crystal, case, functional, remark, result
am-HfO2 with a surface OH concentration of 6.7 per nm², "surface O atom (bonded to 3 Hf, and to Si of the adsorbate; 2.5 Å below the adsorbate-free surface's top heavy atom) beside intact adsorbed SiH2, adsorption density 0.84 nm⁻²", r²SCAN on r²SCAN+rVV10 geometries, "one small patch, and a learned potential made the glass; at best metastable, as a reacted form is lower; a bond of the surface opens", "Q_Bader of O (ground state) -1.45 e; O Bader charge (core-hole state, incl. hole charge) -0.88 e"
amorphous Zr2Al2O7, "reaction Zr-O + H2 → Zr-H + H-O of one molecule with one Zr-O bond, at one 2.12 Å bond picked for a low transition state, with the attacked Zr bonded to 6 O, and the leaving O to 2 Al and 1 Zr at angles of 108° and 130° to the bond, in the product", r²SCAN+rVV10, a learned potential made the glass; other bonds change too; the attacked bond doesn't fully break, Zr···O separation of the attacked centre and the leaving atom 2.28 Å; internuclear distance r between the target zirconium and the molecule's hydrogen atom that attacks it 2.27 Å; distance between the attacking H of the molecule and the transferred H 1.56 Å; distance between the leaving O and the transferred H 1.00 Å